Computed values

* rhombohedral Mn3C2 in R-3c: PET-OMat-S (machine-learned potential) (remark: without LO-TO splitting) top optical phonon 651 cm-1
* CoNi2Zn in R-3m: DFT-PBEsol (remark: without LO-TO splitting) top optical phonon 289 cm-1